Computed values

Cu at the Σ19 (331)[1-10] symmetric tilt CSL boundary in fcc Al, at interstitial sites, 5.75 atoms nm⁻² of solute | LAK + Landauer transport (remark: the same calculation in r2SCAN missed its lab check on pure metals' clean boundaries; may not be converged) | additional specific resistance due to the solute 0.089 fΩ m² | resistance-area product 0.471 fΩ m² | average probability of electron reflection 38.8 % | G/A (Landauer) 0.8230 ×10¹⁵ S/m²
interstitial H at the Σ5 (310)[001] symmetric tilt grain boundary in θ-CuAl2, 1.1 solute atoms per nm² | r2SCAN + Landauer transport (remark: this method missed its lab check on pure metals' clean boundaries; may include another fault beside the boundary; the solute hardly binds there; the solute's site lies off the boundary plane; may not be converged) | additional specific resistance due to the solute 0.037 fΩ m² | resistance-area product 0.539 fΩ m² | average probability of electron reflection 33.3 % | G/A (Landauer) 0.6178 ×10¹⁵ S/m²